Calculations on TaMo6Cr [Cmmm] with HSE06 hybrid DFT yield a bulk modulus of 273 GPa.

With PET-OMat-S (machine-learned potential), we obtain for Hf5WCo4 [P4/mmm] a bulk modulus of 153 GPa.

With r2SCAN meta-GGA, we obtain for MgZr3Ir2NiGa2 [Amm2] a bulk modulus of 149 GPa.

Calculations on Al6NP4As [#156] with MACE-MPA-0 (machine-learned potential) yield a bulk modulus of 94 GPa.

With MACE-MPA-0 (machine-learned potential), we obtain for Sc2Sn3Se6 [#162] a bulk modulus of 42 GPa.

Calculations on Zn2Hg3Mg2S7 [#160] with SevenNet-0 (machine-learned potential) yield a bulk modulus of 53 GPa.

Calculations on Ga4Ni [#152] with SevenNet-l3i5 (machine-learned potential) yield a bulk modulus of 63 GPa.

Calculations on TaAlPb2O6 [#225] with DFT (PBEsol) yield a bulk modulus of 188 GPa.